compound; system; functional; remark; result
cassiterite (SnO2); N incorporated on the O sublattice; DD-RSH-CAM; this charge state isn't settled; "nearest-neighbor N-O distance (charge state +5) 1.19 Å; N off-site displacement, q = +5 1.21 Å"
zircon-type HfSiO4; N incorporated on the O sublattice; HSE06 hybrid DFT; -; "nearest-neighbor N-O distance (charge state +5) 1.17 Å; N off-site displacement, q = +5 1.66 Å; nearest-neighbor N-O distance (charge state +4) 1.15 Å; N off-site displacement, q = +4 1.25 Å; nearest-neighbor N-Si distance (charge state 0) 1.71 Å; N off-site displacement, q = 0 0.01 Å"